DFT results

Neutral antisite As on the In sublattice (next to 3 As and 1 Sb) in ordered In$_{0.5}$Ga$_{0.5}$Sb$_{0.25}$As$_{0.75}$ (R3m, rhombohedral) (32-atom cell, from the pure elements) was studied in r2SCAN meta-GGA, where its ΔE$_f$ equals 1.90 eV.